AlB2-type ScB2: theory against experiment

Density
- calculated, r2SCAN meta-GGA: 3.67 g/cm³
- calculated, DFT (PBEsol): 3.749 g/cm³
- calculated, DFT (PBE): 3.67 g/cm³
- experiment: 3.665 g/cm³ (AlB2 type, calculated from lattice constants, X-ray)
- experiment: 3.67 g/cm³ (hexagonal)
- experiment: 3.65 g/cm³